rock-salt nickel oxide (100) deposited on monoclinic alumina(100) | r2SCAN+rVV10 | ideal work of separation 2.19 J/m2 | minimum interfacial distance 1.93 Å | interface dipole potential -0.48 eV
cubic indium arsenide (110) deposited on orthorhombic calcium metaborate (001) | r2SCAN+rVV10 | ideal work of separation 0.38 J/m2 | minimum interfacial distance 2.24 Å | interface dipole potential 0.84 eV
osmium dioxide deposited on β-Ga₂O₃(2̄01) | r2SCAN meta-GGA | interface energy E_int 1.15 J/m2
Y2In on Si(001) | r2SCAN meta-GGA | interface energy E_int -0.44 J/m2
film of largely disordered Zr₃Rh on alumina | r2SCAN with HSE06 band edges (remark: a learned potential made the glass; doubtful) | hole Schottky barrier 4.655 eV
film of Pb₃Mo on zirconia | r2SCAN meta-GGA (remark: a learned potential made the glass) | work function of the separated electrode 3.940 eV | unrelaxed interfacial separation energy per unit area 0.233 J/m2
P3121 GeO2(10-10) on P63/mmc CuAlO2(11-20) | r2SCAN+rVV10 | ideal work of separation 2.27 J/m2 | minimum interfacial distance 1.78 Å | interface dipole potential 0.90 eV
tetragonal Ag₂BaGeS₄(001)/half-Heusler NdPdBi(100) interface | r2SCAN+rVV10 with HSE06 band edges (remark: 4f levels left out) | barrier height for holes going from Ag₂BaGeS₄ to NdPdBi -1.33 eV | barrier height for electrons going from NdPdBi to Ag₂BaGeS₄ 0.09 eV
thallium deposited on cadmium selenide (0001) | r2SCAN meta-GGA | interface energy E_int -0.04 J/m2
interstitial Fe at the SiO₂/Si(001) interface, rough model, 1.69 x 10^14 cm^-2 | HSE06 hybrid DFT (remark: a nearly equal site gives another shift; an idealized interface; this method failed its lab check) | segregation energy from bulk Si 0.13 eV | upward shift of the SiO₂ band edges relative to silicon caused by the dopant -0.08 eV
film of largely disordered AgPb on hafnium oxide, interfacial oxygen 4.5 nm⁻² | r2SCAN meta-GGA (remark: a learned potential made the glass) | work function of the separated electrode 4.606 eV
film of crystalline CrIr on hafnium oxide, interfacial oxygen 7 nm⁻² | r2SCAN with HSE06 band edges (remark: a learned potential made the glass; doubtful) | hole Schottky barrier 2.811 eV